Simulation summary

| compound | space group | system | experiment | method | remark | result |
|---|---|---|---|---|---|---|
| MnCo6Pt | Pmm2 | - | - | GGA-PBEsol | doubtful | theoretical density 11.38 g/cc; mean nearest-neighbor separation 2.448 Å; cell parameter a 2.535 Å; lattice constant b 4.006 Å; c 8.674 Å; mean separation ⟨d⟩ between cobalt and its 8 closest neighbors 2.460 Å |
| Ag2Ga | Cmcm | - | - | r²SCAN | - | theoretical density 9.350 g/cc; mean nearest-neighbor separation 2.823 Å; cell parameter a 8.685 Å; lattice constant b 5.042 Å; c 4.631 Å; mean separation ⟨d⟩ between gallium and its 12 closest neighbors 2.876 Å |
| La2NiPtGe4 | C2/m | 2/2 SL | - | r²SCAN | - | theoretical density 8.422 g/cc; mean nearest-neighbor separation 2.599 Å; cell parameter a 17.11 Å; lattice constant b 4.380 Å; c 8.648 Å; angle β between the conventional lattice vectors a and c 90.05 degrees |
| CsKRuI6 | F-43m | 1/1 SL | - | GGA-PBEsol | - | theoretical density 5.089 g/cc; mean nearest-neighbor separation 2.951 Å; cell parameter a 11.05 Å; mean separation ⟨d⟩ between potassium and its 12 closest neighbors 3.909 Å; mean separation ⟨d⟩ between cesium and its 12 closest neighbors 3.909 Å |
| CaPbCu4O6 | P2_1/m | 2/2 SL | - | r²SCAN | - | theoretical density 6.276 g/cc; mean nearest-neighbor separation 1.938 Å; cell parameter a 3.774 Å; lattice constant b 10.38 Å; c 8.074 Å; angle β between the conventional lattice vectors a and c 90.37 degrees |
| Sc2NiPd | P4/mmm | 4/4 SL | - | GGA-PBEsol | - | theoretical density 6.477 g/cc; mean nearest-neighbor separation 2.765 Å; cell parameter a 3.224 Å; c 25.17 Å; mean separation ⟨d⟩ between palladium and its 8 closest neighbors 2.805 Å; mean separation ⟨d⟩ between nickel and its 8 closest neighbors 2.734 Å |
| ordered Hf0.5Zr0.5WSi | Fmm2 | - | - | r²SCAN | - | theoretical density 11.87 g/cc; mean nearest-neighbor separation 2.614 Å; cell parameter a 5.109 Å; lattice constant b 8.973 Å; c 8.467 Å; mean separation ⟨d⟩ between zirconium and its 15 closest neighbors 3.029 Å |
| Ti6SnGeN2 | Amm2 | 1 + 1 superlattice | - | r²SCAN | - | theoretical density 5.949 g/cc; mean nearest-neighbor separation 2.218 Å; cell parameter a 8.242 Å; lattice constant b 3.160 Å; c 10.86 Å; mean separation ⟨d⟩ between germanium and its 8 closest neighbors 2.677 Å |
| ordered ZnSi0.5Ge0.5P2 | Pc | 2/2 SL | - | r²SCAN | - | theoretical density 3.770 g/cc; mean nearest-neighbor separation 2.263 Å; cell parameter a 6.581 Å; lattice constant b 7.644 Å; c 6.600 Å; angle β between the conventional lattice vectors a and c 109.5 degrees |
| ordered SrAl0.5In0.5Bi2 | P4/mmm | 1/1 SL | - | r²SCAN | - | theoretical density 7.830 g/cc; mean nearest-neighbor separation 3.465 Å; cell parameter a 7.112 Å; c 4.834 Å; mean separation ⟨d⟩ between indium and its 12 closest neighbors 3.542 Å; mean separation ⟨d⟩ between aluminum and its 12 closest neighbors 3.479 Å |
| Pb2CdSe3 | Immm | - | - | HSE | - | theoretical density 7.750 g/cc; mean nearest-neighbor separation 2.915 Å; cell parameter a 4.217 Å; lattice constant b 6.105 Å; c 12.71 Å; mean separation ⟨d⟩ between selenium and its 6 closest neighbors 3.014 Å |
| GeSeS | P-4m2 | 2/2 SL | GeSeS (β): density = 3.6 g/cm³ (after shock compression) | r2SCAN+D3(BJ) | - | theoretical density 4.266 g/cc; mean nearest-neighbor separation 2.307 Å; cell parameter a 3.574 Å; c 11.20 Å; mean separation ⟨d⟩ between sulfur and its 2 closest neighbors 2.258 Å; mean separation ⟨d⟩ between selenium and its 2 closest neighbors 2.356 Å |
| Ca2Eu2As2O | Cmm2 | 2/2 SL | - | GGA-PBEsol | - | theoretical density 5.609 g/cc; mean nearest-neighbor separation 2.586 Å; cell parameter a 6.464 Å; lattice constant b 15.49 Å; c 6.502 Å; mean nearest-neighbour (NN) separation for europium 2.504 Å |
| Au6CuPdIn2 | P3m1 | 1/1 SL | - | r²SCAN | - | theoretical density 13.43 g/cc; mean nearest-neighbor separation 2.690 Å; cell parameter a 4.483 Å; c 11.24 Å; mean separation ⟨d⟩ between copper and its 11 closest neighbors 2.925 Å; mean separation ⟨d⟩ between palladium and its 11 closest neighbors 2.987 Å |
| Pt3Rh3Mg4In2 | P4/mmm | 1/1 SL | - | r²SCAN | - | theoretical density 10.75 g/cc; mean nearest-neighbor separation 2.713 Å; cell parameter a 4.394 Å; c 9.766 Å; mean separation ⟨d⟩ between rhodium and its 8 closest neighbors 2.734 Å; mean separation ⟨d⟩ between platinum and its 8 closest neighbors 2.735 Å |
| ordered Ba0.5Ca0.5Ag2 | Pmma | 2/2 SL | - | r²SCAN | - | theoretical density 6.366 g/cc; mean nearest-neighbor separation 2.946 Å; cell parameter a 4.821 Å; lattice constant b 3.959 Å; c 16.64 Å; mean separation ⟨d⟩ between barium and its 12 closest neighbors 3.462 Å |
| ordered CaAlGaSn0.5Ge0.5 | Cmmm | 1/1 SL | - | r²SCAN | - | theoretical density 4.592 g/cc; mean nearest-neighbor separation 3.043 Å; cell parameter a 8.916 Å; lattice constant b 8.958 Å; c 4.210 Å; mean separation ⟨d⟩ between gallium and its 12 closest neighbors 3.100 Å |
| BaSrOTe | P4/nmm | 1/1 SL | - | HSE | - | theoretical density 5.155 g/cc; mean nearest-neighbor separation 2.746 Å; cell parameter a 4.893 Å; c 9.916 Å; mean nearest-neighbour (NN) separation for barium 2.476 Å; mean nearest-neighbour (NN) separation for strontium 2.561 Å |
| MgCoPtIn | P4/mmm | 2/2 SL | - | r²SCAN | - | theoretical density 10.70 g/cc; mean nearest-neighbor separation 2.691 Å; cell parameter a 4.226 Å; c 13.67 Å; mean separation ⟨d⟩ between cobalt and its 8 closest neighbors 2.632 Å; mean separation ⟨d⟩ between platinum and its 8 closest neighbors 2.807 Å |
| Sn4SPoTe2 | Fmm2 | - | - | r²SCAN | - | theoretical density 6.245 g/cc; mean nearest-neighbor separation 2.907 Å; cell parameter a 8.875 Å; lattice constant b 12.58 Å; c 9.251 Å; mean nearest-neighbour (NN) separation for tin 2.835 Å |
| ordered NiZn0.5Hg0.5Ga | Pmmm | 1/1 SL | - | r²SCAN | - | theoretical density 9.030 g/cc; mean nearest-neighbor separation 2.478 Å; cell parameter a 4.117 Å; lattice constant b 4.333 Å; c 5.389 Å; mean separation ⟨d⟩ between zinc and its 10 closest neighbors 2.703 Å |
| Ba2H2O2BrCl | P3m1 | 2/2 SL | - | HSE | - | theoretical density 3.831 g/cc; mean nearest-neighbor separation 1.915 Å; cell parameter a 4.462 Å; c 21.32 Å; mean separation ⟨d⟩ between bromine and its 13 closest neighbors 3.490 Å; mean separation ⟨d⟩ between chlorine and its 13 closest neighbors 3.370 Å |
| Cs2PtH2 | I4/mmm | - | - | HSE | - | theoretical density 5.682 g/cc; mean nearest-neighbor separation 2.278 Å; cell parameter a 4.505 Å; c 13.33 Å; mean separation ⟨d⟩ between cesium and its 5 closest neighbors 3.189 Å |
| YAuCd | P4/mmm | - | - | r²SCAN | - | theoretical density 9.898 g/cc; mean nearest-neighbor separation 3.046 Å; cell parameter a 3.726 Å; c 9.624 Å; mean separation ⟨d⟩ between yttrium and its 10 closest neighbors 3.126 Å |